{"formula": "aluminum (Al)", "sg": "Fm-3m, No. 225", "case": "[100] tensile test at a constant confining pressure of 8 GPa, other stresses relaxed, stress and strain measured from the hydrostatically compressed state", "xc": "r2SCAN meta-GGA", "lateral strain ε_lat parallel to [010] at 1% axial extension [%]": -0.3, "lateral strain ε_lat parallel to [010] at 2.5% axial extension [%]": -0.7, "lateral strain ε_lat parallel to [010] at 5% axial extension [%]": -1.4, "lateral strain ε_lat parallel to [010] at 7.5% axial extension [%]": -1.9, "lateral strain ε_lat parallel to [010] at 10% axial extension [%]": -2.4, "lateral strain ε_lat parallel to [010] at 12.5% axial extension [%]": -2.8}
{"formula": "RhSn₂", "sg": "Cmce, No. 64", "case": "crystal structure from r²SCAN, cell edges b, c, a in order of increasing length", "xc": "HSE06 hybrid DFT", "ballistic conductance per unit area across the (001) plane [×10¹⁵ S/m²]": 0.426, "ballistic conductance per unit area across the (100) plane [×10¹⁵ S/m²]": 0.164, "ballistic conductance per unit area across the (010) plane [×10¹⁵ S/m²]": 0.422, "ballistic conductance per unit area across the (110) plane [×10¹⁵ S/m²]": 0.386, "ballistic conductance per unit area across the (101) plane [×10¹⁵ S/m²]": 0.388, "ballistic conductance per unit area across the (011) plane [×10¹⁵ S/m²]": 0.397}
{"formula": "gas-phase reaction cyclo[CH2CH2CH2CH2CH2CH2] → cyclo[CH2CH2CH2CH2CHCH] + H2", "xc": "CCSD(T)//PBE0-D3(BJ)", "remark": "not checked against measurements", "enthalpy of reaction at 298 K [kJ/mol]": 119.4}
{"formula": "W(110) with its terrace covered by 3.5 F per nm²", "case": "etch step *WO + *F → WOF(g) (the W is an adatom, and takes F from the terrace), cell area 1.13 nm²", "xc": "rev-vdW-DF2//r²SCAN+rVV10", "remark": "not checked against measurements; the open-shell product is less sure", "ΔE_rxn (to separated products) [eV]": 5.50, "ΔE_des of the gaseous product [eV]": 6.29}
{"formula": "atomic O on O-precovered Mo(110) (11.4 O/nm²)", "case": "A = 1.75 nm²", "xc": "optB88-vdW//rev-vdW-DF2", "remark": "the same calculation in rev-vdW-DF2 missed its lab check on clean surfaces; the layer rearranges into a lower form than its reference", "formation energy ΔEf with respect to gaseous H₂O and H₂ [eV]": -1.06}
{"formula": "hydroxylated m-HfO₂(-111) (2.3 terminal OH nm⁻², 2.3 bridging OH nm⁻²)", "case": "reaction O-H* + (O)2Hf(NMe2)2* → (O)3Hf(NMe2)* + HNMe2 (later ligand exchange; following O-H* + Hf(NMe2)4 → O-Hf(NMe2)3* + HNMe2 and then O-H* + O-Hf(NMe2)3* → (O)2Hf(NMe2)2* + HNMe2; the grafted Hf is bonded to four O of the surface), surface supercell of 1.31 nm²", "xc": "RPBE//r²SCAN+rVV10", "remark": "not checked against measurements; may be largely strain", "energy of desorption of the gaseous product [eV]": 1.01}
{"formula": "Si(OEt)4 adsorbed on bare monoclinic ZrO2(-111)", "case": "molecular adsorbate, areal density 0.75 nm⁻²", "xc": "rev-vdW-DF2//r²SCAN+rVV10", "remark": "not checked against measurements", "E_ads (negative for stable adsorption) [eV]": -2.74}
{"formula": "La–Pt pair (neutral atoms, isolated)", "case": "pair energy minus the sum of the isolated-atom energies, lowest state found", "xc": "scalar-relativistic r²SCAN", "remark": "not checked against measurements", "interaction potential at an internuclear distance of 0.9 Å [eV]": 535.3, "interaction potential at an internuclear distance of 1 Å [eV]": 328.4, "interaction potential at an internuclear distance of 1.1 Å [eV]": 201.4}